crystal  functional  result
B substituting for Si in plane 4 (site 1, 4 Si neighbors) at the a-Co0.50Si0.50/Si interface, sample 3  DFT (r2SCAN)  volume increase due to the dopant -10.4 Å^3; energy change remaining after removal of the dopant -0.021 eV; magnitude of the residual volume change after removing the dopant 0.81 Å^3
oxygen on Ti_ML/Ir(111)  PET-MAD (a learned potential)  adsorption energy of atomic oxygen at 1/4 monolayer coverage -6.45 eV; differential O adsorption energy from 1/4 to 1/2 ML -6.41 eV; oxygen adsorption energy for the coverage step from 1/2 to 1 ML -5.66 eV; frequency of the oxygen vibration normal to the surface at 1/4 ML coverage 519 cm^-1